Calculated properties

At the PBEsol level, interstitial H at the ⟨100⟩ edge dislocation in Ta (Im-3m) (Burgers vector ⟨100⟩, line along ⟨011⟩, glide plane (011), one defect per 9.3 Å of line) shows a distance from H to its nearest atom (in the bulk) of 1.90 Å and a Löwdin charge of H (in the bulk) of -0.10 e.